## Ni2In3 (space group P-3m1), Cr substituting for In (11-fold site), 1 in 18
r2SCAN meta-GGA results
unit-cell parameter a: 4.368 Å
c-axis length: 5.283 Å
average distance from the dopant site to its 11 nearest neighbors: 2.838 Å
lattice volume change on a per-atom basis: -0.771 %

## TiCu₂Ge (space group P4/mmm), silicon incorporated on the germanium sublattice (Si_Ge), 25% Si doping
r2SCAN meta-GGA results
unit-cell parameter a: 3.675 Å
c-axis length: 3.984 Å
average distance from the dopant site to its 12 nearest neighbors: 2.650 Å
lattice volume change on a per-atom basis: -1.050 %

## Sn₂O₃, phosphorus incorporated on the tin sublattice (P_Sn) (6-fold site) in a sheet, 1 in every 12 substituted
r2SCAN meta-GGA results
unit-cell parameter a: 3.128 Å
lattice parameter b: 14.67 Å
thickness between the outermost atoms: 5.121 Å
average distance from the dopant site to its 6 nearest neighbors: 1.762 Å
ΔA_atom/A_atom: -4.639 %

## Hf₂Sn₂Ge₄SO₁₅ (space group Cm), well-separated dopants
DFT (PBEsol) results
unit-cell parameter a: 9.363 Å
lattice parameter b: 12.43 Å
c-axis length: 10.41 Å
minimum S–S separation: 3.284 Å

## Ca₃PtZn₈ (space group R3̄m), silver incorporated on the zinc sublattice (Ag_Zn) (6-fold site), 1 in every 32 substituted
r2SCAN meta-GGA results
unit-cell parameter a: 5.384 Å
c-axis length: 25.93 Å
average distance from the dopant site to its 6 nearest neighbors: 2.671 Å
lattice volume change on a per-atom basis: 0.503 %

## NbRhNi₄ (space group F4̄3m), chromium incorporated on the niobium sublattice (Cr_Nb), 1 in every 4 substituted
r2SCAN meta-GGA results
unit-cell parameter a: 6.597 Å
average distance from the dopant site to its 16 nearest neighbors: 2.765 Å
lattice volume change on a per-atom basis: -0.038 %

## RbMnI₃ (space group P6₃/mmc), copper incorporated on the manganese sublattice (Cu_Mn), 1 in every 6 substituted
r2SCAN meta-GGA results
unit-cell parameter a: 8.121 Å
c-axis length: 6.874 Å
average distance from the dopant site to its 6 nearest neighbors: 2.840 Å
lattice volume change on a per-atom basis: -1.759 %

## MgY₂HfO₆ (space group P2₁/c), fluorine incorporated on the oxygen sublattice (F_O) (site 3 of 3), 1 in every 24 substituted
HSE06 hybrid DFT results
unit-cell parameter a: 5.429 Å
lattice parameter b: 5.625 Å
c-axis length: 9.560 Å
average distance from the dopant site to its 4 nearest neighbors: 2.337 Å
lattice volume change on a per-atom basis: 1.068 %

## HfTi₄Se₈Te₂ (space group P3̄m1)
r²SCAN+D3(BJ) results
unit-cell parameter a: 3.612 Å
c-axis length: 30.89 Å

## TaMnRuGa (space group F-43m)
r2SCAN meta-GGA results
unit-cell parameter a: 6.071 Å

## NaErO₂ (space group R3̄m), cerium incorporated on the erbium sublattice (Ce_Er), 25% Ce doping
DFT (PBEsol) results
unit-cell parameter a: 3.405 Å
c-axis length: 16.51 Å
average distance from the dopant site to its 6 nearest neighbors: 2.281 Å
lattice volume change on a per-atom basis: 3.011 %

## Ca₂SnO₄ (space group I4/mmm)
HSE06 hybrid DFT results
unit-cell parameter a: 4.007 Å
c-axis length: 11.97 Å
D_calc: 4.545 g/cm3
average nearest-neighbor distance: 2.064 Å
average nearest-neighbor distance for calcium atoms: 2.182 Å